Computed values

Crystal & Space group & System & Method & Remark & Defect formation energy [eV] \\
\hline
Ba3SrAu4 & Im-3m & neutral N interstitial, 32-atom cell, from the pure elements & PBEsol & - & 0.3 \\
Sn$_{3}$Ge$_{8}$C$_{3}$ & #8 & neutral C vacancy (VC) (site 1 of 3), 42-atom supercell, referenced to the pure elements & HSE06 & doubtful: it includes the strain energy of another functional's geometry & -0.7 \\
In5AlP4Sb2 & P3m1 & neutral P vacancy (site 1 of 4), 36-atom cell, from the pure elements & PBEsol & doubtful & 1.5 \\
Ti$_{3}$Te$_{5}$ & #2 & neutral Ti vacancy (VTi) (site 3 of 4), 32-atom host supercell, Te-rich regime & PBEsol & - & 0.5 \\